Simulation summary

Calculations on Ba2HfPbO6 (space group P4/mmm, #123) ((001) plane strained biaxially by +2%) with PET-MAD-S 1.6+D3(BJ) (machine-learned potential) yield an average volume per atom of 15.5 A^3/atom.